Task: estimate the r2SCAN result for a Zn atom (neighbours O at 1.97, 1.98, 2.04 and 2.11 Å; H at 1.69 Å; nearest metal Zn at 2.93 Å; 1.69 Å from the defect) at interstitial H (charge 0; as H on metal; nearest metals Zn at 1.7 Å, In at 2.2 Å, Zn at 2.5 Å, Ga at 2.8 Å and In at 3.1 Å) in amorphous InGaZnO4 of low density (5.24 g/cm³) (remark: a learned potential made the glass; the structure isn't a minimum in HSE06; the isotropic part lacks core polarization; this form is never the stable one in HSE06).
Answer: a_iso(⁶⁷Zn) -58.6 MHz, principal ⁶⁷Zn HFCC (smallest in magnitude) -37.9 MHz, principal ⁶⁷Zn HFCC (middle in magnitude) -60.2 MHz and largest-magnitude principal value of the ⁶⁷Zn hyperfine tensor -77.8 MHz